DFT results

In4AlPAs4 (space group R3m, #160) (-2% uniaxial deformation along [11-20]) was studied in r2SCAN, where its wavenumber of the lowest-lying optical phonon at the Brillouin zone centre (negative if imaginary) equals 34.27 cm⁻¹.
ordered ZnS0.5Se0.5 (space group P-4m2, #115) (4.5 GPa) was studied in PBEsol, where its volume per atom equals 19.7 Å³/atom.
Within PBEsol, In4Ga3N7 (space group R3m, #160) is found to have a volume per atom of 13.7 Å³/atom.
Ba2TiSnO6 (space group Fm-3m) (at 3 GPa) was studied in r2SCAN, where its a-axis lattice constant equals 8.086 Å, its mass density equals 6.749 g cm⁻³, its average nearest-neighbor distance equals 2.161 Å, its distance from titanium to the closest atom in its first coordination shell equals 1.974 Å, its longest center-to-vertex distance in the Ti coordination polyhedron equals 1.974 Å and its volumetric change equals -1.690 %.
Within HSE06, CsBaAs (space group P4/nmm, #129) is found to have a calculated min. direct gap of 1.383 eV.
Within PBEsol, CuSiAsS (space group R3m, #160) is found to have a ΔHf of -0.30 eV/atom.
PbBrI (space group R-3m) (at 3 GPa) was studied in HSE06+D3, where its volume per atom equals 34.6 Å³/atom.
Within MACE-MPA-0 (machine-learned potential), ZnTa2O6 (space group C2/m) is found to have a wavenumber of the lowest-lying optical phonon at the Brillouin zone centre (negative if imaginary) of -117.3 cm⁻¹.
Ti2TaC3 (space group P-3m1, #164) was studied in rev-vdW-DF2, where its calculated band-gap energy equals 0.00 eV.
Within HSE06, Y2ZnAl3 (space group P6_3/mmc, #194) is found to have an incompressibility of 77 GPa.
Within r2SCAN, MgSiSe3 (space group R-3, #148) is found to have a ΔHf of -0.71 eV/atom.
Within r2SCAN, MgSn2HgTe4 (space group P2/m) is found to have a Debye temperature from elastic wave velocities of 169.6 K.